Calculated properties

With HSE06 hybrid DFT, we obtain for the (010) surface of Sc3GaAlN5 in Imm2 (4.4 Å film) a computed direct band gap of 2.334 eV.